Calculated properties

[GGA-PBEsol] Pt3Ti2Zr3 (P6_3/mcm), Ti_i (q = 0) center, 32-atom supercell, referenced to the pure elements: formation energy = 2.25 eV
[r²SCAN] A15 AuNb3, Mo_Au center, substituted fraction x = 1/8: substitution energy E_sub = -0.15 eV
[MACE-MPA-0 (machine-learned potential)] TaSi3C4 (Amm2), Nb_Ta center, substituted fraction x = 1/4: substitution energy E_sub = -0.04 eV
[HISS] GeSi8C (Cm), Sn_Ge center, substituted fraction x = 1/4 (remark: doubtful: the cell isn't fully relaxed): computed largest gap near EF = 0.551 eV, computed E_LUMO − E_HOMO = 0.551 eV
[r²SCAN] La2AuGe (P4/mmm), (110) surface, 5.1 Å film: average DOS within approximately ±0.2 eV of the Fermi level = 0.982 states/eV per atom
[HSE] VNaF4 (P2_1/c), (001) slab, slab thickness = 11.0 Å: VBM depth below vacuum = 6.42 eV
[HSE] Nb9Ta2 (C2/m), (001) slab, slab thickness = 6.2 Å (remark: doubtful: it includes the strain energy of another functional's geometry): surface energy σ = 2.72 J/m²
[HSE12] GaZn8Ag2 (C2/m), (100) slab, slab thickness = 6.7 Å (remark: doubtful: it includes the strain energy of another functional's geometry): surface energy σ = 0.93 J/m²
[GGA-PBEsol] TiRhP (P-62m), (10-10) surface, 21.5 Å film: mean nearest-neighbour (NN) spacing = 2.408 Å, film thickness measured between the outermost atomic centers = 20.23 Å, minimum interatomic distance = 2.320 Å
[r2SCAN+SOC] SnBa3N (P6_3/mmc), (11-20) slab, slab thickness = 7.6 Å: computed band gap = 0.00 eV
[SevenNet-l3i5 (machine-learned potential)] SrSbO3 (C2/m): average volume per atom = 14.8 Å^3/atom
[r²SCAN] ordered Mg0.2Zn0.8Sc (P4/mmm), Zr_Sc center (site 3 of 3), substituted fraction x = 1/20: average DOS within approximately ±0.4 eV of the Fermi level = 0.787 states/eV per atom
[HSE] Zr3O (P6322): average DOS within approximately ±0.2 eV of the Fermi level = 0.474 states/eV per atom
[r²SCAN] CuGe3As4 (Pmn2_1), Sb_As center (site 1 of 3), substituted fraction x = 1/16 (remark: doubtful: the k-mesh, or the interpolation on it, may be too coarse): lattice parameter a = 8.419 Å, cell length b = 6.696 Å, c lattice constant = 6.483 Å
[r2SCAN+D3(BJ)] Cu3Li12Se2Br13 (Cm), two widely spaced dopants (remark: doubtful: the moment doesn't fit the electron count, so bands are partly filled on this k-mesh): net μ_spin per cell = 0.995 μB, largest atomic spin magnetic moment = 0.482 μB
[r²SCAN] La2NiAg (P21/m): lattice parameter a = 5.906 Å, cell length b = 4.546 Å, c lattice constant = 8.106 Å